Computed values

Crystal	Symmetry	Case	Functional	Remark	Result
interstitial O at the (10 -6 -4 1)/(8 -6 -2 -9) asymmetric grain boundary (70°) of hcp Ru	-	site no. 1 of 137 in order of increasing energy from a machine-learning potential, 0.99 solutes per nm²	LAK + Landauer transport	the same calculation in r2SCAN missed its lab check on pure metals' clean boundaries	specific resistance added to the clean boundary's 0.024 fΩ m²; specific resistance 0.789 fΩ m²; mean electron reflection probability (incident from the (10 -6 -4 1) grain) 52.6 %; mean electron reflection probability (incident from the (8 -6 -2 -9) grain) 58.3 %; Landauer conductance per area 0.7033 ×10¹⁵ S/m²
the gas-phase dissociative ionization e⁻ + RhI(CO)3 → Rh(CO)3 + I⁺ + 2 e⁻	-	-	r2SCAN-D4//ωB97X-D3(BJ)	not checked against measurements; includes a large, rough spin-orbit shift	thermochemical threshold energy at 0 K 13.08 eV
gaseous Co(MeCp)(CO)⁻	-	doublet, anion of: carbonyl(methylcyclopentadienyl)cobalt	ωB97X-D3(BJ)	-	Hirshfeld charge on the Co atom -0.07 e; Hirshfeld charge on the methylcyclopentadienyl ligand -0.50 e; Hirshfeld charge on the carbonyl ligand -0.43 e; Hirshfeld spin population on the Co atom 1.31; Hirshfeld spin population on the methylcyclopentadienyl ligand 0.03; Hirshfeld spin population on the carbonyl ligand -0.34
clean W(110) surface	-	O atom (in ClMoO2; bonded to Mo, and to W of the surface) of the adsorbed product of the step MoO2Cl2 → MoO2Cl* + Cl*, areal coverage of 0.88 per square nanometer	r2SCAN+rVV10	the product may have lower forms	bond length O-Mo 1.88 Å; bond length O-W (to the surface) 1.92 Å; height above the adsorbate-free surface's top heavy atom 2.1 Å
second transition state in the aqueous oxidation of the Si-Ge bond of Si(GeH3)2(OH)-GeH3 (a cluster model of SiGe) by H2O2	-	3 further explicit waters, etchant at 1 mol/L, multistep oxidation; at this point: H transfer	ωB97M-V/SMD//B3LYP-D4	-	Si-Ge Wiberg bond order (bond to the leaving group) 0.88; intrinsic atomic orbital charge on the central Si 0.83 e; intrinsic atomic orbital charge on the leaving Ge 0.15 e
the gas-phase reaction Sc(hfac)3 + H2O → Sc(OH)(hfac)2 + Hhfac	-	hfac: hexafluoroacetylacetonato	ωB97M(2)//PBE0-D3(BJ)	not checked against measurements	reaction enthalpy at 298 K 101.8 kJ/mol
gas-phase ion-pair formation e⁻ + GaH2(OtBu) → GaH(OtBu)⁺ + H⁻ + e⁻	-	-	PBE0-D3(BJ)//ωB97X-D3(BJ)	not checked against measurements	thermochemical threshold energy at 0 K 9.31 eV
gas-phase reaction Ti(CH3)Cl3 → Ti(CH3)Cl2 + Cl	-	-	ωB97M(2)//PBE0-D3(BJ)	not checked against measurements	reaction enthalpy at 298 K 413.4 kJ/mol
InAs (F-43m) with a substitutional silicon concentration of 1.1×10²¹ cm⁻³ (6.25% of the arsenic sublattice)	-	periodic impurities in the neutral charge state, lattice vectors from r2SCAN+rVV10 before doping	DFT (r2SCAN)	the same calculation in HSE06 missed its lab check	change from spin-orbit coupling in the optical effective mass (undoped host with as many holes in rigid bands) 20 %
HF-treated bixbyite In2O3(111) (bare before treatment, 3.4 HF/nm² adsorbed)	-	1.78 nm^2 surface supercell	r2SCAN+rVV10	a rebuilt layer, which a real surface needn't reach	highest occupied level of the slab's upper half (relative to vacuum) -6.91 eV; lowest unoccupied level of the slab's upper half (relative to vacuum) -5.02 eV
MnP-type nickel monosilicide	-	carbon interstitial migration, path: the lowest for long-range travel along one line	DFT (r2SCAN)	a rival form or path lies close; not checked against measurements	migration volume (positive if pressure raises the barrier) 1.9 Å³; slope of the migration barrier with tensile biaxial strain in the (001) plane -88 meV/%; slope of the migration barrier with tensile strain under uniaxial stress along [100] -105 meV/%
interstitial H in amorphous In-Ga oxide (In:Ga = 2:1)	-	180-atom sample no. 3, Fermi level at the conduction band minimum, against ½H2	HISS	a learned potential made the glass; not checked against measurements; includes a lasting rearrangement of the glass	formation energy at the most stable site (charge -1, as a hydroxyl beside two trapped electrons) 0.11 eV
IrH(CO)3(a) → Ir(CO)3(a) + H(a) on the Ir(111) facet	-	-	optB88-vdW//rev-vdW-DF2	the same calculation in rev-vdW-DF2 missed its lab check	activation barrier from the adsorbed reactant 0.12 eV
cadmium telluride (CdTe)	F-43m, no. 216	Hg substituting for Cd at an intrinsic stacking fault (ISF) on (111), in the q = 0 charge state	HSE06 on r2SCAN geometries	not checked against measurements	segregation energy (on the site nearest the fault plane, negative if bound) 0.006 eV; segregation energy (on the lowest site near the fault, negative if bound) 0.002 eV
O_Si in CoSi2(111) (Si termination, depth 4.5 Å)	-	O displaced from the lattice site after relaxation	r2SCAN+rVV10 on rescaled rev-vdW-DF2 geometries	the same calculation in rev-vdW-DF2 missed its lab check on pure metals; the thin clean slab is slightly more stable with its upper planes slid; in this small cell a structure with slid planes lies lower	substitution energy (O taken from gaseous H2O minus H2, Si returned to solid Si) 3.09 eV
amorphous SiO2 with 4.1 Si-CH3 per nm²	-	one impact of a neutral 25 eV Ar atom, incident along the normal, aimed at a point 0.1 Å from the highest Si atom, on a line that passes 1.28 Å from H 1.7 Å above the top and 1.40 Å from C 0.8 Å above the top, slab at 0 K	r2SCAN molecular dynamics	the total energy wasn't well conserved; one trajectory, not a mean; a learned potential made the glass	greatest recoil energy of any of the slab's O atoms 4.12 eV; greatest recoil energy of any of the slab's Si atoms 3.82 eV; greatest recoil energy of any of the slab's C atoms 3.80 eV; greatest recoil energy of any of the slab's H atoms 0.99 eV